Calculated properties

crystal; space group; theory; result
tetragonal zircon BVO; I4₁/amd; PET-OMat-S+D3(BJ) (machine-learned potential); "Voigt–Reuss–Hill shear modulus 35.94 GPa; polycrystalline Young's modulus (Hill) 98.20 GPa; elastic tensor component C11 206.8 GPa; elastic tensor component C12 46.57 GPa; elastic tensor component C13 86.34 GPa; elastic tensor component C33 271.4 GPa"
Ga6PAs2Sb3; Cm; MACE-MPA-0 (machine-learned potential); "Voigt–Reuss–Hill shear modulus 28.98 GPa; polycrystalline Young's modulus (Hill) 73.59 GPa; ν (Hill average) 0.270; HV (empirical estimate) 4.375 GPa; longitudinal acoustic velocity (polycrystalline average) 4.236 km s⁻¹; transverse sound velocity vt of the polycrystalline aggregate 2.378 km s⁻¹"
BaCaOSb₂Sr₂; I4mm; MACE-MPA-0 (machine-learned potential); "Voigt–Reuss–Hill shear modulus 21.92 GPa; polycrystalline Young's modulus (Hill) 54.38 GPa; elastic tensor component C11 72.29 GPa; elastic tensor component C12 21.83 GPa; elastic tensor component C13 20.20 GPa; elastic tensor component C33 50.25 GPa"
Sr2MgZn; R3m; SevenNet-0 (machine-learned potential); "Voigt–Reuss–Hill shear modulus 9.00 GPa; polycrystalline Young's modulus (Hill) 24.03 GPa; elastic tensor component C11 46.22 GPa; elastic tensor component C12 25.19 GPa; elastic tensor component C13 16.82 GPa; elastic tensor component C33 24.50 GPa"
OSc₃Zn; Pm3̄m; SevenNet-l3i5 (machine-learned potential); "Voigt–Reuss–Hill shear modulus 36.94 GPa; polycrystalline Young's modulus (Hill) 96.98 GPa; elastic tensor component C11 137.4 GPa; elastic tensor component C12 60.70 GPa; elastic tensor component C44 36.04 GPa; ν (Hill average) 0.313"
MoTa₆W₅; Immm; EAM (force field); "Voigt–Reuss–Hill shear modulus 100.6 GPa; polycrystalline Young's modulus (Hill) 264.6 GPa; ν (Hill average) 0.315; longitudinal acoustic velocity (polycrystalline average) 4.634 km s⁻¹; transverse sound velocity vt of the polycrystalline aggregate 2.409 km s⁻¹; elastic-constant Debye temperature TD 313.6 K"
As₄CdIn₂Si; I4̄2m; PET-OMat-S (machine-learned potential); "Voigt–Reuss–Hill shear modulus 27.85 GPa; polycrystalline Young's modulus (Hill) 71.19 GPa; elastic tensor component C11 79.44 GPa; elastic tensor component C12 39.89 GPa; elastic tensor component C13 41.84 GPa; elastic tensor component C33 75.21 GPa"
CeIn₈Pd₂; C2/m; PET-OMat-S (machine-learned potential); "Voigt–Reuss–Hill shear modulus 21.99 GPa; polycrystalline Young's modulus (Hill) 58.43 GPa; maximum zone-centre phonon frequency ω_max of the modelled cell 162.4 cm-1; ν (Hill average) 0.329; longitudinal acoustic velocity (polycrystalline average) 3.298 km s⁻¹; transverse sound velocity vt of the polycrystalline aggregate 1.666 km s⁻¹"
MnS₃Zr; P2₁/m; MACE-MPA-0 (machine-learned potential); "Voigt–Reuss–Hill shear modulus 34.81 GPa; polycrystalline Young's modulus (Hill) 91.52 GPa; ν (Hill average) 0.315; longitudinal acoustic velocity (polycrystalline average) 5.479 km s⁻¹; transverse sound velocity vt of the polycrystalline aggregate 2.849 km s⁻¹; elastic-constant Debye temperature TD 357.2 K"
Ga₃LaPt; I4mm; MACE-MPA-0 (machine-learned potential); "Voigt–Reuss–Hill shear modulus 35.71 GPa; polycrystalline Young's modulus (Hill) 93.79 GPa; elastic tensor component C11 122.1 GPa; elastic tensor component C12 49.55 GPa; elastic tensor component C13 68.90 GPa; elastic tensor component C33 143.3 GPa"
AuBr₇Cs₂; I4/mmm; DFT (PBEsol); "Voigt–Reuss–Hill shear modulus 5.54 GPa; polycrystalline Young's modulus (Hill) 14.66 GPa; elastic tensor component C11 22.66 GPa; elastic tensor component C12 19.83 GPa; elastic tensor component C13 1.10 GPa"
NpSb₂Y; P4/mmm; PET-OMat-S (machine-learned potential); "Voigt–Reuss–Hill shear modulus 28.90 GPa; polycrystalline Young's modulus (Hill) 74.02 GPa; mixing energy relative to NpSb and YSb in the Fm3̄m structure 5.654 meV/atom; ν (Hill average) 0.281"